Task: estimate the r2SCAN molecular dynamics result for the fluorine recoil atom in AlF3 (α-AlF3 structure, bonded to 2 Al, 176-atom cell at 0 K, kicked about 3° off [10-10], 49° from pointing at a bonded neighbour, on a line that passes 0.3 Å from the F atom 5.0 Å ahead, one trajectory after a recoil of 29.7 eV).
Answer: time of maximum E_pot 62.1 fs, PKA displacement magnitude Δr at maximum E_pot 3.22 Å, minimum Al–Al distance reached in the cell 3.06 Å, shortest Al-F interatomic distance in the supercell during the trajectory 1.36 Å and minimum F–F distance reached in the cell 1.33 Å